DFT results

When vanadium on the Al site in corundum (Al2O3) (charge 0, spin 1, about C3 symmetry, nucleus: Al with 6 O at 1.84 to 1.98 Å, 3.24 Å from the atom with the most spin, mean of 3 alike) is calculated with r²SCAN on HSE06 geometries, the e²qQ/h of ²⁷Al is 2.24 MHz and the Voronoi spin population of the atom is 0.003 electrons.
We ran ωB97M-V//r²SCAN+rVV10 on the reaction O-H* + Ta(NtBu)(NEt2)3 → O-Ta(NtBu)(NEt2)2* + HNEt2 (first ligand exchange) on a-Ta2O5 surface, OH coverage 4.7 nm⁻² (1.27 nm² supercell) (remark: not checked against measurements; one patch of a glass that a learned potential made) and found that its precursor-state adsorption energy before reaction (negative = bound) is -1.70 eV, its energy of the separated products relative to the separated reactants is -1.91 eV, its ΔE_rxn from the separated reactants to the separated products, at the most favourable site found is -2.24 eV, its reaction energy ΔE, separated reactants → adsorbed products (before desorption) is -2.80 eV and its E_des (product) is 0.89 eV.
When 4H-SiC (P63mc) doped with selenium to 1.3×10²¹ cm⁻³ (2.78% of the carbon sites) (periodic array of neutral dopants, hexagonal site beside 4 Si, at the undoped r2SCAN lattice, site symmetry m, no SOC) is calculated with HSE06 on r²SCAN geometries (remark: not checked against measurements; another form is close in energy, and other methods may prefer it), the shift of the valence band maximum on doping, referenced to the host atomic cores is 0.007 eV, the band-unfolding weight of the VBM state is 91 % and the Se contribution to the valence band maximum is 7.5 %.
We ran r²SCAN on an O atom (bonded to 1 In and 3 Ga; 2.54 Å from the defect) at an O vacancy with one H 3.2 Å away (charge -1; as H on metal; the missing O was bonded to 3 In and 1 Ga; the metals nearest to the vacant site are Ga at 1.7 Å, In at 1.8 Å, In at 2.5 Å, Ga at 3.6 Å and Ga at 3.7 Å) in indium gallium oxide (amorphous, 1 In per 1 Ga) (remark: not checked against measurements; a learned potential made the glass; metals trap two of the electrons, and in HSE06 such forms are almost never as stable as charge +1; without the cell's charged background, about 0.2 eV higher per unit of positive charge; with the core hole its sign may differ) and found that its initial-state ΔBE(O 1s) vs. the O mean in the defect-free film is 0.36 eV and its defect-induced initial-state shift in the O 1s binding energy of the same atom is 0.14 eV.
When an O atom (bonded to 3 In and 1 Ga; 2.44 Å from the defect) at an O vacancy holding two H (charge 0; as two H on metals; the missing O was bonded to 3 In and 1 Ga; nearest metals Ga at 2.1 Å, In at 2.2 Å, In at 2.2 Å, In at 2.3 Å and In at 3.6 Å) in indium gallium oxide (amorphous, 3 In per 1 Ga) is calculated with r²SCAN (remark: such values missed their lab check; a learned potential made the glass), the nuclear quadrupole coupling constant C_Q of ¹⁷O is 2.03 MHz and the asymmetry parameter η of the electric field gradient tensor is 0.62.
When a free-standing (100) GaN slab (bct, P42/mnm) comprising 6 cation layers (orientation referred to a 5.5 Å × 5.5 Å × 3.2 Å cell, 2×1 periodic cell, after adsorption of 4 H2O per 35 Å² on each face) is calculated with PBEsol on r²SCAN+rVV10 geometries (remark: the same calculation in r2SCAN+rVV10 missed its lab check), the surface energy (mean of both faces, relative to the crystal and free H2O at 0 K) is -1.3 J/m² and the total-energy change on adsorption per H2O added to the pristine slab (negative if stabilizing) is -1.349 eV.
When a Zn atom (bonded to 4 O at 1.94 to 1.98 Å) in amorphous phase of In-Ga-Zn-O with 1:1:2 cation stoichiometry (non-defective cell, melt-quench realization 7) is calculated with HSE06 on r²SCAN geometries (remark: such values missed their lab check; a learned potential made the glass), the ⁶⁷Zn quadrupole coupling C_Q (eQV_zz/h) is 7.1 MHz.
When a near-interface O vacancy at SiO2 on fully relaxed Si0.25Ge0.75(001) (interface 2, depth 5.6 Å into a-SiO2, 2 silicon neighbors) is calculated with TASK (remark: one site in one model; shallow levels aren't counted), the stable charge from the valence band maximum to the conduction band minimum of Si0.25Ge0.75 is 0.00 e.
We ran r²SCAN on Sb on Si's site next to interstitial O in zinc-blende SiGe [F-43m] (an ordered alloy, charge -1, Cs symmetry, atom: the defect's O, with 2 Si as neighbours) and found that its highest local vibrational mode (LVM) frequency with only this atom allowed to move is 584 cm^-1, its Einstein-oscillator wavenumber ν̃_E for one atom vibrating along its second-stiffest axis in an otherwise rigid lattice is 446 cm^-1 and its Einstein wavenumber along the softest principal axis (all other atoms fixed) is 249 cm^-1.
When SiCl4 adsorbed on Si-terminated tetragonal MoSi2(112) precovered with 16.9 Si per nm² (1.24 nm² cell) is calculated with rev-vdW-DF2 (remark: the surface itself rearranges; the layer rearranges into a lower form than its reference; the layer has a lower arrangement that the search missed), the maximum Cl–Si bond distance in the adsorbate is 2.04 Å.
When a Ga atom (neighbours O at 1.97, 1.99, 2.00 and 2.00 Å; H at 1.57 Å; nearest metal Ga at 2.99 Å; 1.57 Å from the defect) at interstitial H (charge -1; as H on metal; nearest metals Ga at 1.6 Å, Ga at 2.7 Å, Ga at 2.9 Å, Zn at 3.2 Å and Zn at 3.4 Å) in amorphous phase of In-Ga-Zn-O with 1:2:1 cation stoichiometry is calculated with LAK on r²SCAN geometries (remark: such values missed their lab check; a learned potential made the glass; usually not the lowest form at this charge), the ⁷¹Ga quadrupole coupling constant (C_Q) is -34.1 MHz and the asymmetry parameter η of the electric field gradient tensor is 0.62.
We ran RPBE//r²SCAN+rVV10 on the etch step (*Si)SiBr3 + Br2(g) → *SiBr + SiBr4(g) (Br2 breaking the last Si-Si back bond; once the site has reacted with 2 HBr) on Si(100)-(2×1), with one H on each dimer atom (1.18 nm² cell) (remark: not checked against measurements) and found that its adsorption energy of the pre-reaction complex (negative if exothermic) is 0.12 eV.
We ran DD-PBE0 on HSE06 geometries on Ga on the Hf site adjacent to a H interstitial defect in ordered Hf0.5Zr0.5O2 [Pc] (polar orthorhombic phase, Hf and Zr in alternate (001) planes, charge +1, spin 1/2, about C1 symmetry, nucleus: O with 2 Hf at 2.05 to 2.12 Å and 1 Zr at 2.16 Å, 4.86 Å from the atom with the most spin) (remark: a lower, rearranged state exists) and found that its ¹⁷O isotropic hyperfine coupling constant is -3.63 MHz, its ¹⁷O dipolar hyperfine coupling T (A∥ = a_iso + 2T) is -4.15 MHz, its ¹⁷O quadrupolar coupling constant C_Q is 1.16 MHz and its Voronoi spin population of the atom is 0.023 electrons.
We ran HISS + transition-state theory with a kT/h prefactor on a threefold-coordinated Si with two O and one Si neighbours and an unpaired dangling bond, near the SiO2/Si(111) interface (1.4 Å into the amorphous SiO2 from interface 1, total charge 0, reaction: Si• + H2O → Si-OH + H) (remark: one path at one site in one model; the bonds that change differ from those named; the released atom ends up bonded, not free; an end point may not be fully relaxed; the path dips below its end; only one step of a longer route, starting from an intermediate; not checked against measurements) and found that its log10 k_−1 (k_−1 in s⁻¹, reverse step, ZPE-corrected) at 125 °C is 4.6 and its log10 k_−1 (k_−1 in s⁻¹, reverse step, ZPE-corrected) at 400 °C is 8.2.
We ran HSE06 on Al on B's site next to N on B's site in h-BN [P63/mmc] (at the measured lattice, charge +1, spin 1/2, about C1 symmetry, nucleus: N with 3 N at 1.34 to 1.40 Å, part of the defect and with the most spin) and found that its p-projected spin magnetization within the atom's PAW sphere is 0.366 electrons.
We ran rev-vdW-DF2 on the band of the antisymmetric N-C stretch of CH3 bonded to N (mixed with the rock of CH3 bonded to N; the higher in wavenumber of 2 such; one mode per cell) at the reacting site after the step O-SiMe3* + ZrCp(NMe2)3 → O-Zr(C5H5)(NMe2)2* + SiMe3(NMe2) (earlier: SiMe3(NMe2) binds at O-H and loses NMe2 as HNMe2) on α-cristobalite SiO2(101) surface with 4.9 single silanol groups per nm² (1.6 nm² surface cell) (remark: the product may have lower forms) and found that its mean internuclear distance r of the bonds taking part in the stretch is 1.453 Å.